Calculated properties

La3Ag3Bi4 (No. 220); PBEsol0; theoretical Eg (direct): 1.554 eV
Nb3TeCl7 (No. 156); r2SCAN+D3(BJ); theoretical Eg (direct): 0.905 eV
NaSrCoH6 (No. 216); WC; theoretical Eg (direct): 1.877 eV
Ca2As2O7 (No. 2); PBE0-1/3; theoretical Eg (direct): 7.167 eV; optical transition energy (median): 13.66 eV
C5H10N2Te2 (No. 15), at 2 GPa; r2SCANh; theoretical Eg (direct): 2.059 eV
Mg2SeS (P-4m2), -3% uniaxial strain along [100]; HSE; theoretical Eg (direct): 3.710 eV; E_strained − E_unstrained: 3.984 meV/atom; uniaxial stress (tension positive): -1.755 GPa
Ba2La2O5 (No. 14), under biaxial strain of -0.75% in the (001) plane; HSE; theoretical Eg (direct): 5.380 eV
C3H2F6O4S2 (No. 4); PBEsol+D3(BJ); theoretical Eg (direct): 5.626 eV
ordered CdS0.8Se0.2 (No. 160), under biaxial strain of +0.5% in the (0001) plane; GGA-PBEsol; theoretical Eg (direct): 0.662 eV
Ba2AuSe2Br (No. 166); DD-RSH-CAM; theoretical Eg (direct): 4.179 eV
alpha-Mg2C3, under biaxial strain of +1% in the (001) plane; rSCAN; theoretical Eg (direct): 2.850 eV
KIrSe2 (P-3m1); HSE; theoretical Eg (direct): 2.203 eV; Hill shear modulus: 36.91 GPa; Young's modulus E in the Hill approximation: 93.05 GPa; elastic stiffness c11: 143.8 GPa; elastic stiffness c12: 46.96 GPa; elastic stiffness c13: 32.83 GPa
Sc2Se2Te (No. 160); M08-HX; theoretical Eg (direct): 4.152 eV
CO2 (Pnma), at 2 GPa; HSE06+D3; theoretical Eg (direct): 8.624 eV
In3GaTe2Se2 (R3m), -2.4% biaxial strain in the (0001) plane; HSE06+D3; theoretical Eg (direct): 0.884 eV; E_strained − E_unstrained: 8.818 meV/atom; average in-plane stress (σxx + σyy)/2 (tensile > 0): -1.938 GPa
Pb4CdS3Se2 (No. 139), ε = +2.4% along [001], all other strain components zero; vdW-DF2; theoretical Eg (direct): 0.834 eV